rhombohedral In6ReO12 (space group R-3) by r²SCAN (remark: the magnetic order is undecided) → net magnetic moment 0.05 μB/atom
orthorhombic CoNi2Ga2Ge (space group Ama2) by r²SCAN → net magnetic moment 0.00 μB/atom
monoclinic NaMg5CdInO8 (space group Pm) by r²SCAN → net magnetic moment 0.00 μB/atom
hexagonal ScZrTi (space group P-6m2) by r2SCAN+rVV10 (remark: the magnetic order is undecided) → net magnetic moment 0.00 μB/atom
monoclinic Os2NBr8 (space group C2/m) by rev-vdW-DF2 → net magnetic moment 0.00 μB/atom
orthorhombic Li5Ge3Sb (space group Amm2) by r²SCAN → net magnetic moment 0.00 μB/atom
Bi2Ti2O7 (space group I-42d) by r2SCAN+rVV10 → net magnetic moment 0.00 μB/atom
cubic La2Tm6CP6 (space group Fm-3m) by r²SCAN (remark: 4f moments left out) → net magnetic moment 0.07 μB/atom
Ta3N (space group Immm) by rev-vdW-DF2 → net magnetic moment 0.00 μB/atom
hexagonal Li3Pd2Be13 (space group P-6m2) by GGA-PBEsol → net magnetic moment 0.00 μB/atom
monoclinic CuZnTa2O7 (space group Pc) by r2SCAN+U → net magnetic moment 0.00 μB/atom
trigonal Zn4GeTe5 (space group P3m1) by r2SCAN+rVV10 → net magnetic moment 0.00 μB/atom
tetragonal Sr3LaO4 (space group I4/mmm) by r²SCAN → net magnetic moment 0.00 μB/atom
orthorhombic KCaSiH3Br2 (space group Pna2_1) by HSE → net magnetic moment 0.00 μB/atom
Sr2GaTaO6 (space group I4/m) by r²SCAN → net magnetic moment 0.00 μB/atom
BaB2C8 (space group C2/c) by HSE → net magnetic moment 0.00 μB/atom